r²SCAN run on amorphous In-Ga oxide (In:Ga = 3:1), Ga atom (bonded to 5 O; to 4 O without the defect; 3.21 Å from the defect) at an O vacancy (charge +2; the missing O was bonded to 2 In and 1 Ga; nearest metals In at 2.3 Å, Ga at 2.3 Å, In at 2.4 Å, Ga at 3.2 Å and In at 3.4 Å) (remark: not checked against measurements; a learned potential made the glass; includes a lasting rearrangement of the glass; without the cell's charged background, about 0.2 eV higher per unit of positive charge; with the core hole its sign may differ) finished: initial-state gallium 1s core-electron binding energy minus its mean value in the film without defects = -0.34 eV, initial-state contribution to the Ga 1s binding energy shift, referenced to the same atom with no defect present = -0.29 eV
r²SCAN run on InGaZnO4 (amorphous), Ga atom (bonded to 5 O; 3.44 Å from the defect) at an O vacancy holding one H (charge -1; as H on metal; the missing O was bonded to 1 In, 2 Ga and 1 Zn; nearest metals Ga at 1.5 Å, Zn at 1.7 Å, In at 2.4 Å, Ga at 2.5 Å and Ga at 2.9 Å) (remark: not checked against measurements; a learned potential made the glass; it may ionize in a larger cell; metals trap two of the electrons, and in HSE06 such forms are almost never as stable as charge +1; without the cell's charged background, about 0.2 eV higher per unit of positive charge; with the core hole its sign may differ) finished: initial-state gallium 1s core-electron binding energy minus its mean value in the film without defects = 0.02 eV, initial-state contribution to the Ga 1s binding energy shift, referenced to the same atom with no defect present = -0.04 eV
r²SCAN run on non-crystalline Ga-Zn oxide of metal composition Ga:Zn = 2:1, Ga atom (bonded to 3 O; to 4 O without the defect; 1.84 Å from the defect) at an O vacancy (charge 0; the missing O was bonded to 2 Ga and 1 Zn; nearest metals Zn at 1.5 Å, Ga at 1.6 Å, Ga at 1.8 Å, Ga at 3.1 Å and Ga at 3.3 Å) (remark: not checked against measurements; a learned potential made the glass; with the core hole its sign may differ) finished: initial-state gallium 1s core-electron binding energy minus its mean value in the film without defects = -0.09 eV, initial-state contribution to the Ga 1s binding energy shift, referenced to the same atom with no defect present = 0.34 eV
r²SCAN run on amorphous oxide with a metal composition of In:Ga:Zn = 1:2:1, Ga atom (bonded to 5 O; 2.53 Å from the defect) at interstitial H (charge +1; as a hydroxyl; nearest metals Ga at 2.4 Å, Ga at 2.5 Å, Zn at 2.9 Å, In at 3.1 Å and Ga at 3.2 Å) (remark: not checked against measurements; a learned potential made the glass; without the cell's charged background, about 0.2 eV higher per unit of positive charge; with the core hole its sign may differ) finished: initial-state gallium 1s core-electron binding energy minus its mean value in the film without defects = 0.08 eV, initial-state contribution to the Ga 1s binding energy shift, referenced to the same atom with no defect present = 0.38 eV